monoclinic ZrO2 in P2_1/c, Sc-on-Zr substitution complexed with a Cl-on-O substitution (Sc(Zr)–Cl(O)), charge +1, spin 1/2, on the O site with 3 Zr at a mean 2.09 Å, about C1 symmetry, nucleus: Sc with 6 O at 2.01 to 2.30 Å and 1 Cl at 2.41 Å, part of the defect, 2.3 Å from the atom with the most spin by DD-PBE0 on HSE06 geometries (remark: not checked against measurements; this charge is never the stable one; the sign means little, as η is near 1) -> nuclear quadrupole coupling constant of ⁴⁵Sc 18.4 MHz